First-principles data

[r²SCAN] amorphous In-Ga-Zn oxide (In:Ga:Zn = 3:1:2), In atom (bonded to 6 O; 3.98 Å from the defect) at an O vacancy (charge 0; the missing O was bonded to 1 In, 1 Ga and 2 Zn; nearest metals Ga at 1.7 Å, Zn at 1.8 Å, Zn at 1.9 Å, In at 2.6 Å and Ga at 3.3 Å) (remark: not checked against measurements; a learned potential made the glass; with the core hole its sign may differ): In 1s binding energy shift in the initial-state approximation, relative to the In mean in the pristine film = -0.10 eV, initial-state indium 1s core-electron binding energy minus that of the same atom without the defect = 0.04 eV
[r²SCAN] amorphous InGaZnO4 (cooled at 270 K/ps), In atom (bonded to 5 O; 3.24 Å from the defect) at interstitial H (charge +1; as a hydroxyl; nearest metals Ga at 2.5 Å, In at 2.7 Å, Zn at 3.0 Å, In at 3.2 Å and Ga at 3.6 Å) (remark: not checked against measurements; a learned potential made the glass; without the cell's charged background, about 0.2 eV higher per unit of positive charge; with the core hole its sign may differ): In 1s binding energy shift in the initial-state approximation, relative to the In mean in the pristine film = -0.03 eV, initial-state indium 1s core-electron binding energy minus that of the same atom without the defect = -0.03 eV
[r²SCAN] amorphous In-Ga oxide (In:Ga = 2:1), In atom (with a share of the trapped electrons; neighbours O at 2.15, 2.23, 2.24, 2.27 and 2.31 Å; nearest metal In at 2.79 Å; 1.99 Å from the defect) at an O vacancy (charge 0; the missing O was bonded to 3 In and 1 Ga; nearest metals In at 1.7 Å, In at 2.0 Å, Ga at 2.2 Å, In at 2.7 Å and Ga at 3.3 Å) (remark: not checked against measurements; a learned potential made the glass; includes a lasting rearrangement of the glass; with the core hole its sign may differ): In 1s binding energy shift in the initial-state approximation, relative to the In mean in the pristine film = 0.51 eV, initial-state indium 1s core-electron binding energy minus that of the same atom without the defect = 0.49 eV
[r²SCAN] a-InGaO (In:Ga = 1:1), In atom (bonded to 5 O; 3.76 Å from the defect) at an O vacancy (charge 0; the missing O was bonded to 1 In and 2 Ga; nearest metals Ga at 1.4 Å, Ga at 1.6 Å, In at 2.6 Å, In at 3.8 Å and In at 3.9 Å) (remark: not checked against measurements; a learned potential made the glass; with the core hole its sign may differ): In 1s binding energy shift in the initial-state approximation, relative to the In mean in the pristine film = -0.22 eV, initial-state indium 1s core-electron binding energy minus that of the same atom without the defect = -0.19 eV
[r²SCAN] amorphous 2:2:1 indium-gallium-zinc oxide, In atom (bonded to 6 O; 2.84 Å from the defect) at interstitial H (charge -1; as a hydroxyl; nearest metals Ga at 2.4 Å, Zn at 2.6 Å, Zn at 2.6 Å, In at 2.8 Å and Ga at 2.9 Å) (remark: not checked against measurements; a learned potential made the glass; it may ionize in a larger cell; metals trap two of the electrons, and in HSE06 such forms are almost never as stable as charge +1; without the cell's charged background, about 0.2 eV higher per unit of positive charge; with the core hole its sign may differ): In 1s binding energy shift in the initial-state approximation, relative to the In mean in the pristine film = -0.43 eV, initial-state indium 1s core-electron binding energy minus that of the same atom without the defect = 0.12 eV
[r²SCAN] amorphous 3:1:1 indium-gallium-zinc oxide, In atom (neighbours O at 2.10, 2.11, 2.20 and 2.21 Å; H at 1.82 Å; nearest metal In at 3.24 Å; 1.82 Å from the defect) at an O vacancy holding one H (charge +1; as H on metal; the missing O was bonded to 1 In and 3 Zn; nearest metals Zn at 2.0 Å, Zn at 2.1 Å, Zn at 2.4 Å, In at 2.5 Å and In at 3.0 Å) (remark: not checked against measurements; a learned potential made the glass; without the cell's charged background, about 0.2 eV higher per unit of positive charge; with the core hole its sign may differ): In 1s binding energy shift in the initial-state approximation, relative to the In mean in the pristine film = 0.44 eV, initial-state indium 1s core-electron binding energy minus that of the same atom without the defect = 0.35 eV
[r²SCAN] amorphous 1:1:2 indium-gallium-zinc oxide, In atom (bonded to 5 O; 2.95 Å from the defect) at an O vacancy holding two H (charge 0; as two H on metals; the missing O was bonded to 1 In and 3 Zn; nearest metals Zn at 1.8 Å, In at 2.1 Å, Zn at 2.1 Å, Zn at 2.6 Å and Zn at 3.5 Å) (remark: not checked against measurements; a learned potential made the glass; with the core hole its sign may differ): In 1s binding energy shift in the initial-state approximation, relative to the In mean in the pristine film = -0.39 eV, initial-state indium 1s core-electron binding energy minus that of the same atom without the defect = 0.14 eV
[r²SCAN] amorphous 10:1:1 indium-gallium-zinc oxide, In atom (with a share of the trapped electrons; neighbours O at 2.10, 2.13, 2.16 and 2.35 Å; nearest metal In at 2.83 Å; 3.87 Å from the defect) at interstitial H (charge -1; as a hydroxyl; nearest metals Ga at 2.4 Å, In at 2.8 Å, In at 3.0 Å, In at 3.1 Å and In at 3.1 Å) (remark: not checked against measurements; a learned potential made the glass; metals trap two of the electrons, and in HSE06 such forms are almost never as stable as charge +1; includes a lasting rearrangement of the glass; without the cell's charged background, about 0.2 eV higher per unit of positive charge; with the core hole its sign may differ): In 1s binding energy shift in the initial-state approximation, relative to the In mean in the pristine film = 0.38 eV, initial-state indium 1s core-electron binding energy minus that of the same atom without the defect = 0.22 eV
[r²SCAN] a-InZnO (In:Zn = 1:1), In atom (bonded to 6 O; 3.40 Å from the defect) at an O vacancy (charge 0; the missing O was bonded to 1 In and 3 Zn; nearest metals In at 1.5 Å, Zn at 1.7 Å, Zn at 2.4 Å, Zn at 2.4 Å and In at 3.4 Å) (remark: not checked against measurements; a learned potential made the glass; with the core hole its sign may differ): In 1s binding energy shift in the initial-state approximation, relative to the In mean in the pristine film = -0.13 eV, initial-state indium 1s core-electron binding energy minus that of the same atom without the defect = -0.19 eV
[r²SCAN] amorphous 2:1:2 indium-gallium-zinc oxide, In atom (bonded to 6 O; 3.76 Å from the defect) at an O vacancy (charge +2; the missing O was bonded to 3 In; nearest metals In at 2.5 Å, In at 2.5 Å, In at 2.5 Å, In at 3.3 Å and Zn at 3.4 Å) (remark: not checked against measurements; a learned potential made the glass; includes a lasting rearrangement of the glass; without the cell's charged background, about 0.2 eV higher per unit of positive charge; with the core hole its sign may differ): In 1s binding energy shift in the initial-state approximation, relative to the In mean in the pristine film = -0.18 eV, initial-state indium 1s core-electron binding energy minus that of the same atom without the defect = 0.00 eV
[r²SCAN] amorphous 2:1:1 indium-gallium-zinc oxide, In atom (bonded to 5 O and 1 H; to 5 O without the defect; 2.03 Å from the defect) at interstitial H (charge -1; as H on metal; nearest metals Ga at 1.8 Å, In at 2.0 Å, Zn at 2.5 Å, In at 3.1 Å and Ga at 3.2 Å) (remark: not checked against measurements; a learned potential made the glass; usually not the lowest form at this charge; without the cell's charged background, about 0.2 eV higher per unit of positive charge; with the core hole its sign may differ): In 1s binding energy shift in the initial-state approximation, relative to the In mean in the pristine film = 0.28 eV, initial-state indium 1s core-electron binding energy minus that of the same atom without the defect = 0.14 eV
[r²SCAN] a-InZnO (In:Zn = 5:1), In atom (neighbours O at 2.07, 2.09, 2.11, 2.11 and 2.23 Å; nearest metal Zn at 3.10 Å), defect-free quenched configuration #2 (remark: not checked against measurements; a learned potential made the glass): In 1s binding energy shift in the initial-state approximation, relative to the In mean in the pristine film = 0.03 eV
[r²SCAN] In₂O₃ in the amorphous phase, In atom (bonded to 5 O; to 6 O without the defect; 3.18 Å from the defect) at an O vacancy holding two H (charge 0; as two H on metals; the missing O was bonded to 4 In; nearest metals In at 2.1 Å, In at 2.4 Å, In at 2.7 Å, In at 2.8 Å and In at 3.5 Å) (remark: not checked against measurements; a learned potential made the glass; includes a lasting rearrangement of the glass; with the core hole its sign may differ): In 1s binding energy shift in the initial-state approximation, relative to the In mean in the pristine film = 0.54 eV, initial-state indium 1s core-electron binding energy minus that of the same atom without the defect = 0.06 eV
[r²SCAN] amorphous In-Ga-Zn oxide (In:Ga:Zn = 1:3:2), In atom (bonded to 5 O; 2.60 Å from the defect) at interstitial H (charge -1; as a hydroxyl; nearest metals Ga at 2.4 Å, Ga at 2.4 Å, In at 2.6 Å, In at 2.6 Å and Ga at 3.0 Å) (remark: not checked against measurements; a learned potential made the glass; it may ionize in a larger cell; metals trap two of the electrons, and in HSE06 such forms are almost never as stable as charge +1; without the cell's charged background, about 0.2 eV higher per unit of positive charge; with the core hole its sign may differ): In 1s binding energy shift in the initial-state approximation, relative to the In mean in the pristine film = 0.18 eV, initial-state indium 1s core-electron binding energy minus that of the same atom without the defect = -0.01 eV
[r²SCAN] amorphous 1:2:1 indium-gallium-zinc oxide, In atom (bonded to 6 O; 3.46 Å from the defect) at an O vacancy (charge 0; the missing O was bonded to 1 Ga and 3 Zn; nearest metals Zn at 1.5 Å, Zn at 1.6 Å, Zn at 1.6 Å, Ga at 2.7 Å and In at 3.5 Å) (remark: not checked against measurements; a learned potential made the glass; with the core hole its sign may differ): In 1s binding energy shift in the initial-state approximation, relative to the In mean in the pristine film = -0.63 eV, initial-state indium 1s core-electron binding energy minus that of the same atom without the defect = -0.11 eV
[r²SCAN] amorphous In-Ga-Zn oxide (In:Ga:Zn = 4:2:3), In atom (bonded to 5 O and 1 H; to 6 O without the defect; 2.00 Å from the defect) at an O vacancy holding one H (charge +1; as H on metal; the missing O was bonded to 2 In and 2 Zn; nearest metals In at 2.0 Å, Zn at 2.2 Å, In at 2.3 Å, Zn at 2.6 Å and In at 3.4 Å) (remark: not checked against measurements; a learned potential made the glass; without the cell's charged background, about 0.2 eV higher per unit of positive charge; with the core hole its sign may differ): In 1s binding energy shift in the initial-state approximation, relative to the In mean in the pristine film = 0.50 eV, initial-state indium 1s core-electron binding energy minus that of the same atom without the defect = 0.36 eV
[r²SCAN] amorphous 4:1:1 indium-gallium-zinc oxide, In atom (bonded to 5 O; 3.51 Å from the defect) at an O vacancy (charge 0; the missing O was bonded to 2 In, 1 Ga and 1 Zn; nearest metals Ga at 1.3 Å, In at 2.0 Å, In at 2.4 Å, Zn at 2.5 Å and In at 3.5 Å) (remark: not checked against measurements; a learned potential made the glass; with the core hole its sign may differ): In 1s binding energy shift in the initial-state approximation, relative to the In mean in the pristine film = 0.19 eV, initial-state indium 1s core-electron binding energy minus that of the same atom without the defect = 0.08 eV
[r²SCAN] amorphous 2:1:3 indium-gallium-zinc oxide, In atom (bonded to 6 O; 3.63 Å from the defect) at an O vacancy holding two H (charge +2; as one H on metal and a hydroxyl; the missing O was bonded to 1 In and 2 Zn; nearest metals Zn at 1.9 Å, In at 2.2 Å, Zn at 2.4 Å, In at 3.1 Å and Zn at 3.6 Å) (remark: not checked against measurements; a learned potential made the glass; without the cell's charged background, about 0.2 eV higher per unit of positive charge; with the core hole its sign may differ): In 1s binding energy shift in the initial-state approximation, relative to the In mean in the pristine film = 0.06 eV, initial-state indium 1s core-electron binding energy minus that of the same atom without the defect = 0.16 eV
[r²SCAN] amorphous In-Ga-Zn oxide (In:Ga:Zn = 5:1:3), In atom (bonded to 5 O and 1 H; to 5 O without the defect; 1.90 Å from the defect) at interstitial H (charge -1; as H on metal; nearest metals Zn at 1.7 Å, In at 1.9 Å, In at 2.9 Å, Zn at 3.1 Å and In at 3.5 Å) (remark: not checked against measurements; a learned potential made the glass; usually not the lowest form at this charge; includes a lasting rearrangement of the glass; without the cell's charged background, about 0.2 eV higher per unit of positive charge; with the core hole its sign may differ): In 1s binding energy shift in the initial-state approximation, relative to the In mean in the pristine film = 0.31 eV, initial-state indium 1s core-electron binding energy minus that of the same atom without the defect = 0.63 eV
[r²SCAN] amorphous 2:3:1 indium-gallium-zinc oxide, In atom (bonded to 5 O; to 6 O without the defect; 2.30 Å from the defect) at an O vacancy (charge 0; the missing O was bonded to 1 In and 2 Ga; nearest metals Ga at 1.4 Å, Ga at 1.7 Å, In at 2.3 Å, Ga at 3.5 Å and Zn at 3.6 Å) (remark: not checked against measurements; a learned potential made the glass; with the core hole its sign may differ): In 1s binding energy shift in the initial-state approximation, relative to the In mean in the pristine film = 0.19 eV, initial-state indium 1s core-electron binding energy minus that of the same atom without the defect = 0.43 eV